Task: estimate the rev-vdW-DF2//r2SCAN+rVV10 result for the reaction PhSH → S* + C6H5* + H* (in which further bonds part too; PhSH = benzenethiol) on clean tungsten (110) surface (surface cell area 1.13 nm²) (remark: not checked against measurements; other bonds change too).
Answer: final-state energy with products adsorbed, relative to reactants at infinite separation -6.10 eV

Q: What does ωB97M-V//r2SCAN+rVV10 give for the reaction O-H* + Hf(MeCp)2Me(OMe) → O-Hf(MeCp)2(OMe)* + CH4 (Hf(MeCp)2Me(OMe) = methoxo(methyl)bis(methylcyclopentadienyl)hafnium) on amorphous Ta<sub>2</sub>O<sub>5</sub> surface with an OH density of 4.7 nm⁻² (surface cell area 1.27 nm²) (remark: not checked against measurements; one patch of a glass that a learned potential made; the slab has a lower form)?
A: The final-state energy with products adsorbed, relative to reactants at infinite separation is -3.36 eV, the reaction energy from the separated reactants to the separated products is -3.13 eV and the energy required to desorb the gaseous product is 0.23 eV.